According to HSE06, oxygen vacancy in amorphous indium–gallium–zinc oxide (In:Ga:Zn atomic ratio 4:2:3) (remark: a learned potential made the glass; not checked against measurements; the RPA puts such levels lower in energy) has a standard deviation over samples of the +2/0 transition level, between each charge's most stable site of 0.10 eV.

At the HSE06 (relaxed in HSE06) level, interstitial H in amorphous In-Ga-Zn-O with an In:Ga:Zn atomic ratio of 2:1:3 (remark: a learned potential made the glass; not checked against measurements; the RPA puts such levels lower in energy) shows a std. dev. over samples of the (+1/-1) CTL (lowest-energy site per charge state, hydride sites only at charge -1) of 0.13 eV.

At the DD-PBE0 level, an O vacancy in amorphous In-Zn oxide (In:Zn = 1:2) (remark: a learned potential made the glass; not checked against measurements; some of its traps are shallow in r2SCAN, and may ionise in a larger cell) shows a standard deviation over samples of the +2/0 transition level, between each charge's most stable site of 0.14 eV.

At the HSE06 (relaxed in HSE06) level, an O vacancy in amorphous In-Ga-Zn oxide (In:Ga:Zn = 3:1:2) (remark: a learned potential made the glass; not checked against measurements; the RPA puts such levels lower in energy; some of its traps are shallow in r2SCAN, and may ionise in a larger cell) shows a standard deviation over samples of the +2/0 transition level, between each charge's most stable site of 0.17 eV.

According to r2SCAN, interstitial H in amorphous In-Ga-Zn oxide (In:Ga:Zn = 1:1:4) (remark: a learned potential made the glass; not checked against measurements; the RPA puts such levels lower in energy) has a std. dev. over samples of the (+1/-1) CTL (lowest-energy site per charge state, hydride sites only at charge -1) of 0.16 eV.

According to HISS, an O vacancy in amorphous In-Ga-Zn oxide (In:Ga:Zn = 1:3:2) (remark: a learned potential made the glass; not checked against measurements) has a standard deviation over samples of the +2/0 transition level, between each charge's most stable site of 0.20 eV.

At the HSE06 level, interstitial H in amorphous In-Ga-Zn-O with an In:Ga:Zn atomic ratio of 1:2:1 (remark: a learned potential made the glass; not checked against measurements; the RPA puts such levels lower in energy) shows a std. dev. over samples of the (+1/-1) CTL (lowest-energy site per charge state, hydride sites only at charge -1) of 0.19 eV and a standard deviation over samples of the +1/-1 transition level, between each charge's most stable site of 0.23 eV.

According to r2SCAN, interstitial H in amorphous In-Ga-Zn-O with an In:Ga:Zn atomic ratio of 4:1:1 (remark: a learned potential made the glass; not checked against measurements; the RPA puts such levels lower in energy) has a std. dev. over samples of the (+1/-1) CTL (lowest-energy site per charge state, hydride sites only at charge -1) of 0.16 eV.

At the r2SCAN level, interstitial H in amorphous Ga-Zn oxide (Ga:Zn = 2:1) (remark: a learned potential made the glass; not checked against measurements; the RPA puts such levels lower in energy) shows a std. dev. over samples of the (+1/-1) CTL (lowest-energy site per charge state, hydride sites only at charge -1) of 0.21 eV and a standard deviation over samples of the +1/-1 transition level, between each charge's most stable site of 0.17 eV.

At the r2SCAN level, interstitial H in amorphous In-Zn oxide (In:Zn = 5:1) (remark: a learned potential made the glass; not checked against measurements; the RPA puts such levels lower in energy) shows a std. dev. over samples of the (+1/-1) CTL (lowest-energy site per charge state, hydride sites only at charge -1) of 0.07 eV.

According to HSE06 (relaxed in HSE06), H_i in amorphous In$_{2}$O$_{3}$ (remark: a learned potential made the glass; not checked against measurements; the RPA puts such levels lower in energy) has a std. dev. over samples of the (+1/-1) CTL (lowest-energy site per charge state, hydride sites only at charge -1) of 0.12 eV.

According to HSE06, interstitial H in amorphous In-Ga-Zn-O with an In:Ga:Zn atomic ratio of 10:1:1 (remark: a learned potential made the glass; not checked against measurements; the RPA puts such levels lower in energy; some of its traps are shallow in r2SCAN, and may ionise in a larger cell) has a standard deviation over samples of the +1/-1 transition level, between each charge's most stable site of 0.11 eV.

At the DD-PBE0 level, interstitial hydrogen in low-density amorphous InGaZnO$_{4}$ (4.75 g/cm³) (remark: a learned potential made the glass; not checked against measurements) shows a std. dev. over samples of the (+1/-1) CTL (lowest-energy site per charge state, hydride sites only at charge -1) of 0.12 eV and a standard deviation over samples of the +1/-1 transition level, between each charge's most stable site of 0.13 eV.

At the HSE06 level, oxygen vacancy in amorphous indium–gallium–zinc oxide (In:Ga:Zn atomic ratio 5:1:3) (remark: a learned potential made the glass; not checked against measurements; the RPA puts such levels lower in energy; some of its traps are shallow in r2SCAN, and may ionise in a larger cell) shows a standard deviation over samples of the +2/0 transition level, between each charge's most stable site of 0.11 eV.

According to HSE06 (relaxed in HSE06), H interstitial in amorphous In-Ga-O (In:Ga = 1:1) (remark: a learned potential made the glass; not checked against measurements; the RPA puts such levels lower in energy; some of its traps are shallow in r2SCAN, and may ionise in a larger cell) has a standard deviation over samples of the +1/-1 transition level, between each charge's most stable site of 0.20 eV.

According to HSE06, interstitial H in amorphous In-Ga-Zn-O with an In:Ga:Zn atomic ratio of 1:1:2 (remark: a learned potential made the glass; not checked against measurements; the RPA puts such levels lower in energy; some of its traps are shallow in r2SCAN, and may ionise in a larger cell) has a standard deviation over samples of the +1/-1 transition level, between each charge's most stable site of 0.20 eV.

According to HSE06, vacant O site in amorphous In–Zn oxide (In:Zn = 1:1) (remark: a learned potential made the glass; not checked against measurements; the RPA puts such levels lower in energy; some of its traps are shallow in r2SCAN, and may ionise in a larger cell) has a standard deviation over samples of the +2/0 transition level, between each charge's most stable site of 0.12 eV.

At the HISS level, interstitial H in amorphous In-Ga-Zn-O with an In:Ga:Zn atomic ratio of 2:1:2 (remark: a learned potential made the glass; not checked against measurements; some of its traps are shallow in r2SCAN, and may ionise in a larger cell) shows a standard deviation over samples of the +1/-1 transition level, between each charge's most stable site of 0.07 eV.

According to HSE06 (relaxed in HSE06), H interstitial in amorphous In-Zn-O (In:Zn = 1:3) (remark: a learned potential made the glass; not checked against measurements; the RPA puts such levels lower in energy) has a std. dev. over samples of the (+1/-1) CTL (lowest-energy site per charge state, hydride sites only at charge -1) of 0.10 eV.

At the r2SCAN level, interstitial H in amorphous In-Ga-Zn-O with an In:Ga:Zn atomic ratio of 2:3:1 (remark: a learned potential made the glass; not checked against measurements; the RPA puts such levels lower in energy; some of its traps are shallow in r2SCAN, and may ionise in a larger cell) shows a standard deviation over samples of the +1/-1 transition level, between each charge's most stable site of 0.18 eV.

At the DD-PBE0 level, vacant O site in amorphous In–Zn oxide (In:Zn = 1:5) (remark: a learned potential made the glass; not checked against measurements; some of its traps are shallow in r2SCAN, and may ionise in a larger cell) shows a standard deviation over samples of the +2/0 transition level, between each charge's most stable site of 0.21 eV.

According to HISS, interstitial H in amorphous In-Ga-Zn-O with an In:Ga:Zn atomic ratio of 5:1:6 (remark: a learned potential made the glass; not checked against measurements) has a std. dev. over samples of the (+1/-1) CTL (lowest-energy site per charge state, hydride sites only at charge -1) of 0.12 eV.

At the DD-PBE0 level, oxygen vacancy in amorphous indium–gallium–zinc oxide (In:Ga:Zn atomic ratio 1:4:1) (remark: a learned potential made the glass; not checked against measurements) shows a standard deviation over samples of the +2/0 transition level, between each charge's most stable site of 0.19 eV.

At the HSE06 (relaxed in HSE06) level, interstitial H in amorphous In-Ga-Zn-O with an In:Ga:Zn atomic ratio of 1:3:6 (remark: a learned potential made the glass; not checked against measurements; the RPA puts such levels lower in energy) shows a std. dev. over samples of the (+1/-1) CTL (lowest-energy site per charge state, hydride sites only at charge -1) of 0.18 eV.

At the HSE06 level, interstitial H in amorphous In-Ga-Zn oxide (In:Ga:Zn = 3:2:1) (remark: a learned potential made the glass; not checked against measurements; the RPA puts such levels lower in energy; some of its traps are shallow in r2SCAN, and may ionise in a larger cell) shows a standard deviation over samples of the +1/-1 transition level, between each charge's most stable site of 0.17 eV.

At the DD-PBE0 level, vacant O site in amorphous In–Ga oxide (In:Ga = 1:2) (remark: a learned potential made the glass; not checked against measurements) shows a standard deviation over samples of the +2/0 transition level, between each charge's most stable site of 0.10 eV.

At the HISS level, interstitial H in amorphous Ga-Zn oxide (Ga:Zn = 1:5) (remark: a learned potential made the glass; not checked against measurements; some of its traps are shallow in r2SCAN, and may ionise in a larger cell) shows a standard deviation over samples of the +1/-1 transition level, between each charge's most stable site of 0.19 eV.

At the HSE06 (relaxed in HSE06) level, H interstitial in amorphous In-Ga-O (In:Ga = 2:1) (remark: a learned potential made the glass; not checked against measurements; the RPA puts such levels lower in energy) shows a std. dev. over samples of the (+1/-1) CTL (lowest-energy site per charge state, hydride sites only at charge -1) of 0.13 eV.

According to HSE06, interstitial H in amorphous In-Ga-Zn-O with an In:Ga:Zn atomic ratio of 2:1:1 (remark: a learned potential made the glass; not checked against measurements; the RPA puts such levels lower in energy) has a std. dev. over samples of the (+1/-1) CTL (lowest-energy site per charge state, hydride sites only at charge -1) of 0.11 eV.

According to HSE06 (relaxed in HSE06), an O vacancy in amorphous Ga-Zn oxide (Ga:Zn = 5:1) (remark: a learned potential made the glass; not checked against measurements; the RPA puts such levels lower in energy) has a standard deviation over samples of the +2/0 transition level, between each charge's most stable site of 0.15 eV.